{"formula": "gaseous ReI2⁺", "case": "quintet, cation of: rhenium diiodide", "xc": "ωB97X-D3(BJ)", "harmonic frequency 1 of 3 (lowest to highest) [cm^-1]": 48, "harmonic frequency 2 of 3 (lowest to highest) [cm^-1]": 246, "harmonic frequency 3 of 3 (lowest to highest) [cm^-1]": 277}
{"formula": "gas-phase reaction YI3 → YI2 + I", "xc": "PBE0-D3(BJ)", "R(Y-I_LG) in the reactant, LG = leaving group [Å]": 2.796, "Wiberg-Mayer bond order to the leaving group (total)": 1.05, "inverse compliance constant of the breaking bond [N/m]": 139, "total Bader charge of the departing ligand in the reactant complex [e]": -0.66, "De to unrelaxed fragments [kJ mol⁻¹]": 403}
{"formula": "cyclo[CH2CH2CH2CHCHCH] adsorbed on Si-terminated C49-TiSi2(021) (axes a < c < b)", "xc": "rev-vdW-DF2", "remark": "the surface itself rearranges", "shortest C–Ti bond length between adsorbate and surface [Å]": 2.36, "shortest C–Si bond length between adsorbate and surface [Å]": 1.97, "shortest H–Ti bond length between adsorbate and surface [Å]": 2.11, "maximum C-C bond length within the adsorbate [Å]": 1.55}
{"formula": "5-layer stack of WS2 in AbA BcB CaC AbA CaC stacking", "case": "stacking sequence read from the bottom up, capital letters denote anions", "xc": "LDA", "remark": "not checked against measurements", "Ev vs. top-surface vacuum level [eV]": -5.260, "conduction band edge Ec relative to the vacuum level on the upper side [eV]": -4.346}
{"formula": "diamond cubic Si", "case": "Fe at an interstitial site (Fe_i), spin magnetic moments of 3 and 2 μB in charge states +1 and 0, respectively", "xc": "r2SCAN", "remark": "this level is far from its measurements", "configuration coordinate displacement ΔQ for the +1/0 transition [amu^½ Å]": 1.07, "largest atomic displacement between the +1 and 0 charge states [Å]": 0.10}
{"formula": "substitutional Pt on one Si site 3.0 Å below the Si-terminated NiSi2(111) surface", "xc": "BEEF-vdW on rescaled rev-vdW-DF2 geometries", "remark": "the same calculation in rev-vdW-DF2 missed its lab check on pure metals", "substitutional formation energy E_form (Pt supplied by solid platinum, Si removed to solid silicon) [eV]": -0.41, "E_seg (vs. equivalent site 4.6 Å deep, negative when this site is preferred) [eV]": 0.20}
{"formula": "C2H2N3⁻ binding to [Cu(H2O)4]⁺ in water to give [Cu(C2H3N3)(OH)] with release of 3 H2O", "case": "ligand, in any protonation state: 1,2,4-triazole", "xc": "ωB97M-V/C-PCM//B3LYP-D4 with no outer waters", "remark": "the same calculation in ωB97M-V/SMD missed its lab check", "binding constant expressed as log10 K at 25 °C": 11.7}
{"formula": "bare Cu(111) surface", "case": "S atom (in C2H5S; bonded to C, and to 2 Cu of the surface) of the adsorbed product of the step EtSH → SEt* + H* (EtSH dissociates at a bond to H), coverage 1.14 × 10¹⁴ cm⁻²", "xc": "r2SCAN ΔSCF on r2SCAN+rVV10 geometries", "remark": "its lab check passed, but had no case like this; the product may have lower forms", "Fermi-referenced S 2p3/2 XPS binding energy calibrated to a single measured peak [eV]": 161.64}
{"formula": "pristine Ru(0001)", "case": "reaction [S]* + HfCl4 → Cl* + [S]HfCl3* at a full inhibitor layer of benzenethiol (bound by PhSH → C6H5* + S* + ½ H2; 1.9 per nm²), 1.57 nm² surface unit cell, gas-phase pressure of 10 Pa", "xc": "transition-state theory on r2SCAN+rVV10", "remark": "not checked against measurements; an unconfirmed saddle; the product can fall back, so it assumes a further step that takes 1 s; the separated products may be too high; with estimated vibrations", "log10(r_net / s⁻¹) per site at 150 °C, competing reactions neglected": -11.2, "log10(r_net / s⁻¹) per site at 250 °C, competing reactions neglected": -11.6, "log10(r_net / s⁻¹) per site at 350 °C, competing reactions neglected": -11.8}
{"formula": "polar orthorhombic (Pca21) HfO2 with Ca on 3.12% of the cation sites and compensating vacancies on 1.56% of the O sites", "case": "Hf31CaO63 SQS (one configuration), (001) film, in-plane strain +1% biaxial, single domain, long axis labelled 1, polarization axis labelled 3 with its sense taken from the fluorite parent", "xc": "PBEsol", "remark": "not checked against measurements", "effective d33 of a film clamped by its substrate, along the film normal [pm/V]": -4.19}
{"formula": "antipolar o-ZrO2 (001) film (Pbca, freestanding, 2 cation layers thick)", "case": "orientation given in the axes of a 10.1 × 5.3 × 5.1 Å cell, both faces clean", "xc": "r2SCAN+rVV10", "remark": "this method missed its lab check; the film left that phase as it relaxed, and what it became depends on the search", "Δd_1,2/d_bulk (cation layers counted from the surface, average of both surfaces) [%]": 8.4}
{"formula": "amorphous In-Ga-Zn oxide (In:Ga:Zn = 1:3:6)", "case": "42 Zn atoms, defect-free, quenched sample 1", "xc": "r2SCAN with semicore states", "remark": "such values missed their lab check; a learned potential made the glass", "overall mean magnitude of the ⁶⁷Zn NMR quadrupolar coupling C_Q [MHz]": 23.3, "average absolute nuclear quadrupole coupling constant (C_Q) of ⁶⁷Zn for the 30 sites with 4-fold oxygen coordination [MHz]": 23.0, "average absolute nuclear quadrupole coupling constant (C_Q) of ⁶⁷Zn for the 10 sites with 5-fold oxygen coordination [MHz]": 18.4}